tetragonal Hg1 Pb1 Tl1 Y1 [P4/mmm, no. 123] was studied in r2SCAN, where its ρ equals 11.14 g/cm3, its E_hull (compound itself excluded from the hull) equals 14 meV per atom, its cohesive energy Ec equals 2.74 eV per atom and its total density of states (TDOS) at EF equals 0.48 per eV per atom.